First-principles data

When WSiAs in P4/nmm is calculated with DFT-PBE (remark: without LO-TO splitting), the highest Γ-point phonon frequency is 437 cm-1.
When Ag2Sn in R-3m is calculated with MACE-MPA-0 (machine-learned potential), the atomic volume is 20.9 Å^3/atom.
We ran DFT-PBE on hexagonal ordered Si0.5Ge0.5 in P-6m2 (+3.6% biaxial strain in the (0001) plane, other dimensions held) and found that its strain energy per atom is 31.73 meV atom⁻¹ and its average in-plane normal stress (+ tensile, − compressive) is 5.788 GPa.
We ran DFT-PBE on tetragonal AuPt in P4/mmm and found that its product of resistivity and electron mean free path in the ab plane is 6.816 10⁻¹⁶ Ω m², its ρ0λ along c is 8.842 10⁻¹⁶ Ω m², its VRH shear modulus G is 35.10 GPa, its polycrystalline Young's modulus (Hill) is 99.29 GPa, its elastic constant C11 is 269.9 GPa and its elastic constant C12 is 146.7 GPa.
We ran PET-OMAD-S (machine-learned potential) on hexagonal CdLaGe in P63mc (remark: without LO-TO splitting) and found that its highest Γ-point phonon frequency is 214 cm-1.
We ran GFN1-xTB (tight binding) on α-Ti (+1.6% biaxial strain in the (0001) plane, other dimensions held) and found that its lowest Γ-point phonon frequency excluding acoustic modes (imaginary reported as negative) is 151.2 cm-1.
When monoclinic BiMg6As3 in Cm is calculated with DFT (LDA) (remark: doubtful), the direction-averaged hole mass mh (harmonic mean) is 0.282 mₑ.
We ran BLYP on rhombohedral CaGeN2 in R-3m (remark: doubtful: the cell is unstable against strain in DFT) and found that its VRH shear modulus G is 18.18 GPa, its polycrystalline Young's modulus (Hill) is 49.34 GPa, its elastic constant C11 is 80.40 GPa, its elastic constant C12 is 27.14 GPa, its elastic constant C13 is 38.18 GPa and its elastic constant C33 is 194.8 GPa.